PBE run on GeHf2O6 (C2) (remark: doubtful) finished: enthalpy of formation = -2.68 eV per atom
PBEsol run on SnSiC2 (P3m1) finished: enthalpy of formation = 0.40 eV per atom